According to DFT-r2SCAN, CdIn2HfO6 [P-6m2] has an E_form of -2.1 eV/atom. According to SevenNet-l3i5 (machine-learned potential), ordered CeCoSi0.5Ge0.5H [P4mm] has an E_form of -0.7 eV/atom. At the DFT-HSE06 level, HfSi6C7 [Imm2] shows an E_form of -0.2 eV/atom. According to DFT (LDA), Fe6Ga2N [P4/mmm] (remark: doubtful: it includes the strain energy of another functional's geometry) has an E_form of -0.3 eV/atom. At the OFR2 level, V6NiPd [Pm-3] shows an E_form of -0.1 eV/atom. At the r²SCAN+rVV10 level, Nb2Ti3S2Se8 [P3m1] shows an E_form of -1.2 eV/atom. At the DFT-PBEsol level, Ca2Sc3Se6 [C2/m] shows an E_form of -1.9 eV/atom. At the DFT-HSE06 level, Zn3Hg2S4Se [I-4m2] shows an E_form of -0.6 eV/atom.